According to r2SCAN+U, CaFe2O(BO3)2 (space group R32, #155) has a 3d-projected electron count per Fe site in the occupied bands of 5.7, a mean energy of the filled iron 3d states measured from the valence band edge of -4.84 eV, a 2p-projected electron count per B site in the occupied bands of 1.0, a mean energy of the filled boron 2p states measured from the valence band edge of -4.42 eV, a 2p-projected electron count per O site in the occupied bands of 5.1 and a mean energy of the filled oxygen 2p states measured from the valence band edge of -2.72 eV.
According to DFT (r2SCAN), Hf4PSe5 (space group C2/m, #12) has a 5d-projected electron count per Hf site in the occupied bands of 2.9, a 3p-projected electron count per P site in the occupied bands of 3.8, an occupied P 3p band center relative to the Fermi level of -4.85 eV, a 4p-projected electron count per Se site in the occupied bands of 4.5 and an occupied Se 4p band center relative to the Fermi level of -3.62 eV.
According to DFT (r2SCAN), CaTeF6 (space group Fm-3m, #225) has a 5s-projected electron count per Te site in the occupied bands of 1.8, a mean energy of the filled tellurium 5s states measured from the valence band edge of -7.59 eV, a 5p-projected electron count per Te site in the occupied bands of 1.3, a mean energy of the filled tellurium 5p states measured from the valence band edge of -6.04 eV, a 2p-projected electron count per F site in the occupied bands of 5.7 and a mean energy of the filled fluorine 2p states measured from the valence band edge of -3.65 eV.
According to r2SCAN+rVV10, SrAgScTe3 (space group Cmcm) has a 5p-projected electron count per Te site in the occupied bands of 4.9 and a mean energy of the filled tellurium 5p states measured from the valence band edge of -2.68 eV.